Calculated properties

Calculations on ScPtSi (Pnma) with r2SCAN yield an incompressibility of 161 GPa. With r2SCAN, we obtain for TaCoB (Pnma) (no spin) an incompressibility of 302 GPa. With r2SCAN, we obtain for orthorhombic MoN2Ta (Pmmn) an incompressibility of 347 GPa. Calculations on cubic CaIr4La (F-43m) (spin-paired calculation) with r2SCAN yield an incompressibility of 183 GPa. With r2SCAN+rVV10, we obtain for orthorhombic sodium triborate (C222_1) (spin-paired calculation) an incompressibility of 86 GPa. With r2SCAN+rVV10, we obtain for orthorhombic Br8Cl3Cu4Rb4 (Cmmm) an incompressibility of 34 GPa. With r2SCAN, we obtain for monoclinic F6LaLu (P2_1/m) an incompressibility of 105 GPa. With r2SCAN, we obtain for rock-salt scandium phosphide an incompressibility of 103 GPa.